At the HSE06 hybrid DFT level, vanadium substituting for Hf in monoclinic hafnium(IV) oxide (space group No. 14) (net charge +1 e) shows a distance from V to O (the 4th nearest O) of 1.94 Å, a stretching force constant between V and O (the 4th nearest O) of 3.4 eV/Å², a distance from V to O (the 5th nearest O) of 2.04 Å, a stretching force constant between V and O (the 5th nearest O) of -0.4 eV/Å², a distance from V to O (the 6th nearest O) of 2.38 Å and a stretching force constant between V and O (the 6th nearest O) of -4.6 eV/Å².